formula & case & functional & remark & result \\
\hline
Ir(211) with adsorbed NCCN & - & rev-vdW-DF2 & this method missed its lab check & formation energy referenced to gas-phase NH3, CH4 and H2 4.59 eV \\
SiHN(C(CH3)(NCH3))(CH3)* on Ru(10-15) & - & RPBE//rev-vdW-DF2 & the same calculation in rev-vdW-DF2 missed its lab check; some starts fell apart, so it may be short-lived & ΔEf [CH4(g)/NH3(g)/SiH4(g)/H2(g) reference] 2.92 eV \\
F interstitial in amorphous InGaZnO4 (cooling rate 3 K/ps) & at a site where it rests at charge -1 as a fluoride ion, with F bonded to Zn at 2.01 Å, In at 2.10 Å, Zn at 2.44 Å, Fermi level at the conduction band minimum, against ½F2 & HSE06 & a learned potential made the glass; not checked against measurements; one site in one model & defect formation energy, q = -1 -3.12 eV \\
interstitial N2 molecule in amorphous In-Ga-Zn oxide (In:Ga:Zn = 4:1:1) & at a site beside a void where it rests at charge 0 as an N2 molecule, with N bonded to In at 2.43 Å, and N bonded to no metal, Fermi level at the conduction band minimum, against N2 gas & HSE06 (relaxed in HSE06) & a learned potential made the glass; not checked against measurements; without dispersion; one site in one model & defect formation energy, q = 0 1.48 eV \\
Cu(111) with adsorbed CF2C(O)CC(CF3)O & - & optB88-vdW//rev-vdW-DF2 & the same calculation in rev-vdW-DF2 missed its lab check & ΔEf [H2O(g)/CH4(g)/HF(g)/H2(g) reference] 10.40 eV \\
interstitial O in amorphous In-Ga oxide (In:Ga = 1:2) & at a site where it rests at charge 0 as a peroxide ion, with O bonded to Ga at 1.93 Å, In at 2.58 Å, and O bonded to In at 2.09 Å, In at 2.22 Å, Fermi level at the conduction band minimum, against ½O2 & HISS & a learned potential made the glass; not checked against measurements, and a related check on crystals missed; one site in one model & defect formation energy, q = 0 0.69 eV; defect formation energy, q = -2 -2.21 eV \\
C adatom on Co(0001) & - & optB88-vdW//rev-vdW-DF2 & the same calculation in rev-vdW-DF2 missed its lab check & energy of formation from CH4(g) and H2(g) 1.88 eV \\
Ti(N(CH3)2)Cl adsorbed on Al-terminated γ-TiAl(110) & - & optB88-vdW//rev-vdW-DF2 & the same calculation in rev-vdW-DF2 missed its lab check & formation energy relative to Ti(s), CH4(g), NH3(g), HCl(g) and H2(g) -1.58 eV \\
Mo(110) with adsorbed (CH3)3CNH & - & r2SCAN+rVV10//rev-vdW-DF2 & the same calculation in rev-vdW-DF2 missed its lab check & formation energy referenced to gas-phase CH4, NH3 and H2 1.29 eV \\
F_O defect in a-In-Ga-Zn-O with a cation ratio of In:Ga:Zn = 3:1:2 & at an O site originally bonded to Zn at 1.94 Å, Ga at 1.95 Å, Zn at 2.06 Å, In at 2.24 Å, Fermi level at the conduction band minimum, against ½F2 and ½O2 & HSE06 (relaxed in HSE06) & a learned potential made the glass; not checked against measurements; one site in one model; may include the glass's own relaxation & defect formation energy, q = +1 -0.59 eV \\
an interstitial O2 molecule in amorphous In-Ga-Zn oxide (In:Ga:Zn = 2:1:2) & at a site beside a void where it rests at charge 0 as a triplet O2 molecule, with O bonded to In at 2.57 Å, and O bonded to no metal, Fermi level at the conduction band minimum, against O2 gas & HSE06 (relaxed in HSE06) & a learned potential made the glass; not checked against measurements, and a related check on crystals missed; without dispersion; one site in one model & defect formation energy, q = 0 0.92 eV; defect formation energy, q = -1 0.13 eV; defect formation energy, q = -2 -0.20 eV \\
Rh(C2H4)2Cp adsorbed on Rh(111) precovered with 1.3 (Cp) per nm² & 1.57 nm² cell & optB88-vdW//rev-vdW-DF2 & the same calculation in rev-vdW-DF2 missed its lab check on clean surfaces & formation energy (against Rh(C2H4)2Cp(g)) -1.09 eV; adsorption energy relative to that on the clean surface (positive = destabilized) 0.28 eV \\
interstitial H near the a-HfO2/a-InGaZnO4 interface & 5.8 Å into the amorphous InGaZnO4 from interface 2, bonded to 1 O at charge +1, bonded to 1 O at charge -1, Fermi level at the VBM of amorphous InGaZnO4, against H2 molecules & HISS & one site in one model; the H stays a proton, with its electrons on the stack's own atoms; not checked against measurements & formation energy (q = -1) 3.97 eV \\
H(ads) on Al3Sc(111) with Al/Sc termination and 8.6 Cl(ads) per nm² already present & 1.16 nm² cell & RPBE//rev-vdW-DF2 & the same calculation in rev-vdW-DF2 missed its lab check on clean surfaces & formation energy with H2(g) as the reference state -0.12 eV; adsorption energy relative to that on the clean surface (positive = destabilized) 0.18 eV \\
SiH2N(CH3)2 on Si-terminated CoSi2(111) & - & r2SCAN+rVV10//rev-vdW-DF2 & the same calculation in rev-vdW-DF2 missed its lab check & ΔEf [CH4(g)/NH3(g)/SiH4(g)/H2(g) reference] -0.18 eV \\
cyclo[CH2CH2CH2CH2CH2CH] adsorbed on Al-terminated RuAl(100) & - & rev-vdW-DF2 & this method missed its lab check & energy of formation from CH4(g) and H2(g) 3.67 eV \\